Simulation summary

| Crystal | Space group | Case | Method | Computed E_gap [eV] |
|---|---|---|---|---|
| Sc₄TaS₂ | No. 63 | - | OFR2 | 0.0 |
| ordered Rb₀.₅K₂.₅As | No. 156 | (112̄0) face, 8.7 Å thick layer | HSE | 0.2 |